First-principles data

PBEsol gives Mn substituting for Ni in DyNiSb2 [P4/nmm] (25% Mn) a unit-cell parameter a of 4.299 Å, a lattice parameter c of 9.365 Å, an avg. dopant–NN distance (4 neighbors) of 2.571 Å and a change in cell volume per atom of 1.280 %.

HSE06 predicts that a W_Cr center in K₂MgH₄Cr₂O₁₀ [No. 2] (site fraction 1/6) has a unit-cell parameter a of 5.724 Å, a unit-cell edge length b of 6.485 Å, a lattice parameter c of 7.667 Å, an avg. dopant–NN distance (4 neighbors) of 1.771 Å and a change in cell volume per atom of 1.463 %.